Computed values

Within GGA-PBEsol, LiCo₂IO₆ in R3 is found to have an elastic stiffness constant C33 of 186.2 GPa, an elastic stiffness constant C44 of 92.34 GPa, a Poisson's ratio (Hill) of 0.276, a longitudinal wave speed cL in a polycrystal of 6.532 km/s, a polycrystalline transverse sound velocity of 3.636 km/s and an elastic Debye temperature θD of 565.8 K.
Zr2RuN3 in P-3m1 was studied in GGA-PBEsol, where its elastic stiffness constant C33 equals 443.5 GPa, its elastic stiffness constant C44 equals 191.0 GPa, its directionally averaged bare plasma frequency equals 4.886 eV, its intraband plasma frequency ωp (E ∥ ab) equals 4.543 eV, its intraband plasma frequency ωp (E ∥ c) equals 5.509 eV and its direction-averaged ρλ equals 12.44 10⁻¹⁶ Ω m².
Within HSE, MgSc₃Pd₂ in P4/mmm is found to have an elastic stiffness constant C33 of 92.87 GPa, an elastic stiffness constant C44 of 47.42 GPa, a Poisson's ratio (Hill) of 0.273, a longitudinal wave speed cL in a polycrystal of 5.091 km/s, a polycrystalline transverse sound velocity of 2.844 km/s and an elastic Debye temperature θD of 349.3 K.
Within rVV10, V2W2O11 in R-3m is found to have an elastic stiffness constant C33 of 55.61 GPa, an elastic stiffness constant C44 of 19.82 GPa and a Poisson's ratio (Hill) of 0.323.
Within GGA-PBEsol, ZrRhAl5 in P4/mmm is found to have an elastic stiffness constant C33 of 241.0 GPa, an elastic stiffness constant C44 of 72.58 GPa, a Poisson's ratio (Hill) of 0.246, a longitudinal wave speed cL in a polycrystal of 6.841 km/s, a polycrystalline transverse sound velocity of 3.972 km/s and an elastic Debye temperature θD of 513.3 K.
Within GGA-PBEsol, RhCu7 in P4/mmm is found to have an elastic stiffness constant C33 of 215.9 GPa, an elastic stiffness constant C44 of 91.64 GPa, a Poisson's ratio (Hill) of 0.359, a longitudinal wave speed cL in a polycrystal of 5.128 km/s, a polycrystalline transverse sound velocity of 2.408 km/s and an elastic Debye temperature θD of 355.9 K.
Within GGA-PBEsol, HfTi₄ZrN₆ in P4/mmm is found to have an elastic stiffness constant C33 of 583.9 GPa, an elastic stiffness constant C44 of 144.5 GPa, a Poisson's ratio (Hill) of 0.233, a longitudinal wave speed cL in a polycrystal of 8.392 km/s, a polycrystalline transverse sound velocity of 4.953 km/s and an elastic Debye temperature θD of 753.3 K.
Within GGA-PBEsol, CaMgS2O8 in R-3 is found to have an elastic stiffness constant C33 of 91.36 GPa, an elastic stiffness constant C44 of 36.24 GPa, a Poisson's ratio (Hill) of 0.270, a longitudinal wave speed cL in a polycrystal of 5.971 km/s, a polycrystalline transverse sound velocity of 3.349 km/s and an elastic Debye temperature θD of 497.6 K.
Ca₄ZnO₅ in I4 was studied in GGA-PBEsol, where its elastic stiffness constant C33 equals 183.3 GPa, its elastic stiffness constant C44 equals 70.93 GPa, its Poisson's ratio (Hill) equals 0.257, its longitudinal wave speed cL in a polycrystal equals 7.176 km/s, its polycrystalline transverse sound velocity equals 4.106 km/s and its elastic Debye temperature θD equals 580.3 K.
RhCo₃Al₄ in P4/mmm was studied in GGA-PBEsol, where its elastic stiffness constant C33 equals 329.3 GPa, its elastic stiffness constant C44 equals 142.4 GPa, its Poisson's ratio (Hill) equals 0.257, its longitudinal wave speed cL in a polycrystal equals 7.168 km/s, its polycrystalline transverse sound velocity equals 4.102 km/s and its elastic Debye temperature θD equals 596.9 K.
Within GGA-PBEsol, MgAgAs in P4/nmm is found to have an elastic stiffness constant C33 of 119.2 GPa, an elastic stiffness constant C44 of 28.37 GPa, a Poisson's ratio (Hill) of 0.341, a longitudinal wave speed cL in a polycrystal of 4.294 km/s, a polycrystalline transverse sound velocity of 2.108 km/s and an elastic Debye temperature θD of 265.9 K.
Zn2AsBr in I-42d was studied in GGA-PBEsol, where its elastic stiffness constant C33 equals 66.18 GPa, its elastic stiffness constant C44 equals 21.51 GPa, its Poisson's ratio (Hill) equals 0.328, its longitudinal wave speed cL in a polycrystal equals 3.656 km/s, its polycrystalline transverse sound velocity equals 1.848 km/s and its elastic Debye temperature θD equals 212.7 K.
Within Hartree-Fock, AgCuCdSiS₄ in I4̄ (remark: doubtful: it relaxed to a cell whose proportions differ from the given one's by over 8%) is found to have an elastic stiffness constant C33 of 59.84 GPa, an elastic stiffness constant C44 of 23.92 GPa, a Poisson's ratio (Hill) of 0.308, a longitudinal wave speed cL in a polycrystal of 4.442 km/s, a polycrystalline transverse sound velocity of 2.340 km/s and an elastic Debye temperature θD of 270.6 K.
Within GGA-PBEsol, CuNi4AlP in P4/mmm is found to have an elastic stiffness constant C33 of 288.9 GPa, an elastic stiffness constant C44 of 87.17 GPa, a Poisson's ratio (Hill) of 0.317, a longitudinal wave speed cL in a polycrystal of 6.403 km/s, a polycrystalline transverse sound velocity of 3.316 km/s and an elastic Debye temperature θD of 491.9 K.
Within HSE, NiCo₂Ge₂ in P3m1 is found to have an elastic stiffness constant C33 of 386.0 GPa, an elastic stiffness constant C44 of 61.19 GPa, a Poisson's ratio (Hill) of 0.321, a longitudinal wave speed cL in a polycrystal of 5.862 km/s, a polycrystalline transverse sound velocity of 3.013 km/s and an elastic Debye temperature θD of 433.7 K.
SrCoSi in P4/nmm was studied in HSE, where its elastic stiffness constant C33 equals 38.53 GPa, its elastic stiffness constant C44 equals 18.06 GPa, its Poisson's ratio (Hill) equals 0.187, its longitudinal wave speed cL in a polycrystal equals 4.454 km/s, its polycrystalline transverse sound velocity equals 2.763 km/s and its elastic Debye temperature θD equals 320.2 K.
Mg2RuGa3 in R-3m was studied in GGA-PBEsol, where its elastic stiffness constant C33 equals 243.6 GPa, its elastic stiffness constant C44 equals 74.81 GPa, its Poisson's ratio (Hill) equals 0.251, its longitudinal wave speed cL in a polycrystal equals 5.508 km/s, its polycrystalline transverse sound velocity equals 3.176 km/s and its elastic Debye temperature θD equals 414.2 K.
Within GGA-PBEsol, VAl2W3 in P4/mmm is found to have an elastic stiffness constant C33 of 366.9 GPa, an elastic stiffness constant C44 of 94.26 GPa and a Poisson's ratio (Hill) of 0.358.
CuAlBr₄ (cuprous aluminum tetrabromide) in I4̄ was studied in r²SCAN, where its elastic stiffness constant C33 equals 23.32 GPa, its elastic stiffness constant C44 equals 12.56 GPa, its Poisson's ratio (Hill) equals 0.213, its longitudinal wave speed cL in a polycrystal equals 2.322 km/s, its polycrystalline transverse sound velocity equals 1.401 km/s and its elastic Debye temperature θD equals 149.1 K.
Ti₄MgC₂P in P6̄m2 was studied in GGA-PBEsol, where its elastic stiffness constant C33 equals 226.5 GPa, its elastic stiffness constant C44 equals 14.41 GPa and its Poisson's ratio (Hill) equals 0.352.
CsRbH₂Cl₄ in I422 was studied in GGA-PBEsol, where its elastic stiffness constant C33 equals 19.03 GPa, its elastic stiffness constant C44 equals 5.41 GPa, its Poisson's ratio (Hill) equals 0.306, its longitudinal wave speed cL in a polycrystal equals 2.784 km/s, its polycrystalline transverse sound velocity equals 1.471 km/s and its elastic Debye temperature θD equals 162.0 K.
Ge2In2S5 in P-3m1 was studied in rVV10, where its elastic stiffness constant C33 equals 40.99 GPa, its elastic stiffness constant C44 equals 13.39 GPa and its Poisson's ratio (Hill) equals 0.299.
ZrIrGa₅ in P4/mmm was studied in GGA-PBEsol, where its elastic stiffness constant C33 equals 196.4 GPa, its elastic stiffness constant C44 equals 51.41 GPa, its Poisson's ratio (Hill) equals 0.322, its longitudinal wave speed cL in a polycrystal equals 4.624 km/s, its polycrystalline transverse sound velocity equals 2.370 km/s and its elastic Debye temperature θD equals 308.7 K.
Rb₂TeO₄ (rubidium tellurate) in I4/mmm was studied in GGA-PBEsol, where its elastic stiffness constant C33 equals 75.41 GPa, its elastic stiffness constant C44 equals 15.92 GPa, its Poisson's ratio (Hill) equals 0.250, its longitudinal wave speed cL in a polycrystal equals 4.486 km/s, its polycrystalline transverse sound velocity equals 2.590 km/s and its elastic Debye temperature θD equals 338.1 K.
Sn₂CGe in P6₃mc was studied in GGA-PBEsol, where its elastic stiffness constant C33 equals 161.2 GPa, its elastic stiffness constant C44 equals 31.67 GPa, its Poisson's ratio (Hill) equals 0.309, its hardness (Vickers, empirical estimate) equals 4.943 GPa, its longitudinal wave speed cL in a polycrystal equals 4.391 km/s and its polycrystalline transverse sound velocity equals 2.307 km/s.
ReVS3Se in P3m1 was studied in rVV10, where its elastic stiffness constant C33 equals 77.79 GPa, its elastic stiffness constant C44 equals 16.01 GPa and its Poisson's ratio (Hill) equals 0.262.
Within GGA-PBEsol, ZrOsGa in P-62m is found to have an elastic stiffness constant C33 of 271.9 GPa, an elastic stiffness constant C44 of 144.1 GPa, a Poisson's ratio (Hill) of 0.270, a longitudinal wave speed cL in a polycrystal of 5.419 km/s, a polycrystalline transverse sound velocity of 3.042 km/s and an elastic Debye temperature θD of 398.6 K.
Mg₂CoSn in P6₃/mmc was studied in GGA-PBEsol, where its elastic stiffness constant C33 equals 110.6 GPa, its elastic stiffness constant C44 equals 48.94 GPa, its Poisson's ratio (Hill) equals 0.264, its longitudinal wave speed cL in a polycrystal equals 5.154 km/s, its polycrystalline transverse sound velocity equals 2.918 km/s and its elastic Debye temperature θD equals 369.7 K.
Within GGA-PBEsol, Nb₃Al₂ in P4/mbm is found to have an elastic stiffness constant C33 of 262.5 GPa, an elastic stiffness constant C44 of 124.0 GPa, a Poisson's ratio (Hill) of 0.246, a longitudinal wave speed cL in a polycrystal of 6.779 km/s, a polycrystalline transverse sound velocity of 3.932 km/s and an elastic Debye temperature θD of 507.2 K.
Within GGA-PBEsol, ZnY2ScC in P4/mmm is found to have an elastic stiffness constant C33 of 194.7 GPa, an elastic stiffness constant C44 of 51.85 GPa, a Poisson's ratio (Hill) of 0.215, a longitudinal wave speed cL in a polycrystal of 5.842 km/s, a polycrystalline transverse sound velocity of 3.520 km/s and an elastic Debye temperature θD of 421.1 K.
Within GGA-PBEsol, La₂P in I4₁/amd is found to have an elastic stiffness constant C33 of 60.45 GPa, an elastic stiffness constant C44 of 15.87 GPa, a directionally averaged bare plasma frequency of 3.499 eV, an intraband plasma frequency ωp (E ∥ ab) of 3.553 eV, an intraband plasma frequency ωp (E ∥ c) of 3.390 eV and a direction-averaged ρλ of 15.60 10⁻¹⁶ Ω m².
MgRh₅ in R32 was studied in HSE12s, where its elastic stiffness constant C33 equals 398.7 GPa, its elastic stiffness constant C44 equals 51.88 GPa, its Poisson's ratio (Hill) equals 0.342, its longitudinal wave speed cL in a polycrystal equals 5.577 km/s, its polycrystalline transverse sound velocity equals 2.733 km/s and its elastic Debye temperature θD equals 381.8 K.